With HSE06 hybrid DFT, we obtain for near-interface V_O, a-Al2O3 on bixbyite In2O3(001) (interface 2, depth 5.1 Å into a-Al2O3, 3 aluminum neighbors) (remark: one site in one model; shallow levels aren't counted; a nearby site is lower; a lower state of another sort isn't counted; the defect moves or rebonds away from this site; a lower structure may be missing) a stable charge state across the band gap of bixbyite In2O3 of 2 e.